Simulation summary

AgPAsN (space group C2) (C2 order with 36% unlike pairs) was studied in r2SCAN meta-GGA, where its ΔH<sub>f</sub> equals 0.09 eV atom⁻¹.
Within HSE06 hybrid DFT, tetragonal Sr<sub>3</sub>Au<sub>2</sub>Fe<sub>2</sub>O<sub>5</sub>Se<sub>2</sub> (space group I4/mmm) is found to have a largest local magnetic moment (spin contribution) of 4.193 Bohr magnetons.